Calculated properties

The (211) face of Al1 Os2 Ta1 (Fm3̄m) was studied in r2SCAN, where its electron work function equals 4.3 eV.
The (10-12) surface of Y2RhAs2 (P63/mmc) was studied in r2SCAN, where its electron work function equals 3.5 eV.
Within PBEsol, the (110) face of B2 HfIr is found to have an electron work function of 4.1 eV.
Within r2SCAN+rVV10, the (001) face of Sn1 Ta11 W5 (P4/nmm) is found to have an electron work function of 4.5 eV.
The (201) face of O1 Si1 Zr1 (P4/nmm) was studied in r2SCAN, where its electron work function equals 4.3 eV.
The (101) surface of RhTi2Te4 (C2/m) was studied in r2SCAN, where its electron work function equals 4.6 eV.
Within LDA, the (051) face of Ga5 In7 Sn3 Zr5 (F222) is found to have an electron work function of 4.3 eV.
The (110) face of B2 FeRh was studied in r2SCAN, where its electron work function equals 4.8 eV.